Bi2Te2Se, sheet; GGA-PBEsol (remark: without LO-TO splitting); highest-frequency Γ mode without LO–TO splitting 159 1/cm